Q: What does RPBE ΔSCF on r²SCAN+rVV10 geometries give for a Si atom (bonded to 2 H and 2 N) of intact adsorbed SiH2(NMe2)2 on Ir(111), with a quarter layer of O in fcc hollows (2×2) (coverage 0.98 per nm²) (remark: not checked against measurements; at best metastable, as a reacted form is lower)?
A: The core-level Si 2p3/2 binding-energy shift (relative to Si bonded to 2 H and 2 N in gaseous SiH2(NMe2)2, after adding the adsorbate-free surface's work function) is 0.12 eV.

Task: estimate the DD-r²SCAN result for Tc on In's site in zinc-blende InP (space group F-43m) (in its lowest form at each charge).
Answer: transition level above valence band (+1/0) 0.45 eV, pressure coefficient of the transition level's height above the valence band (+1/0) -19 meV/GPa and pressure coefficient of the transition level's depth below the conduction band (+1/0) 107 meV/GPa

Task: estimate the r²SCAN+rVV10//rev-vdW-DF2 result for the reaction TiCpCl3* → TiCl3* + (Cp)* on Al-terminated γ-TiAl(110) precovered with 6.6 H per nm² (1.37 nm² surface supercell) (remark: the same calculation in rev-vdW-DF2 missed its lab check on clean surfaces' barriers; the energy of spin polarization is rev-vdW-DF2's; counts from the reactant's rearranged layer; the top may be too high, as its layer is in a higher form than the reactant's; DFT didn't follow the whole path; the slab's lower magnetic state isn't used; it binds differently on the clean surface; the clean surface's value is doubtful).
Answer: energy of the transition state less that on the clean surface, both relative to the gas -0.97 eV

Q: What does HSE06 on r²SCAN geometries give for an O atom (bonded to 4 In at 2.15 to 2.28 Å) in am-In2O3 (defect-free quenched configuration #6) (remark: such values missed their lab check; a learned potential made the glass)?
A: The quadrupole coupling C_Q of ¹⁷O is 2.33 MHz.